DFT results

tetragonal NaZnHgGaO$_4$ in I$\bar{4}$, #82 by LDA -> volume 13.2 Å³ per atom